Simulation summary

| formula | space group | case | method | remark | surface energy γ [J/m²] |
|---|---|---|---|---|---|
| GaAl4PSb4 | Imm2 | (100) surface plane, 6.4 Å thick film | WC | doubtful: it includes the strain energy of another functional's geometry | 0.69 |
| CaSiN2 | I-42d | (110) surface plane, 9.2 Å thick film | DFT-HSE06 | - | 1.56 |
| L12 Fe3Ni | Pm-3m | (111) surface plane, 6.0 Å thick film | DFT-PBEsol | - | 2.56 |
| CaPdPtGe2 | I-4m2 | (100) surface, 4.3 Å film | SevenNet-0 (machine-learned potential) | - | 0.66 |
| Co3Ga2Al2 | R-3m | (0001) surface, 12.8 Å film | HISS | doubtful: it includes the strain energy of another functional's geometry | 1.67 |
| GaO | Immm | (010) surface, 7.9 Å film | SCAN+rVV10 | doubtful: it includes the strain energy of another functional's geometry | 0.74 |
| Ag2GeS2Te | Imm2 | (010) surface plane, 11.9 Å thick film | DFT-HSE06 | - | 0.19 |
| TiNbMoZn | P4mm | (110) surface plane, 6.9 Å thick film | BEEF-vdW | doubtful: it includes the strain energy of another functional's geometry | 2.13 |
| YTi2Rh2 | I4/mmm | (100) surface, 8.4 Å film | DFT-PBEsol | - | 1.86 |
| La2Zn2In | P4/mbm | (100) surface plane, 7.2 Å thick film | PET-OMAD-S (machine-learned potential) | - | 0.89 |
| Y3Rh2PdIn3 | P-62m | (10-10) surface plane, 6.5 Å thick film | DFT-r2SCAN | - | 1.36 |
| Pb4SnSe4Te | Cm | (010) surface plane, 8.7 Å thick film | SG4 | doubtful: it includes the strain energy of another functional's geometry | 0.34 |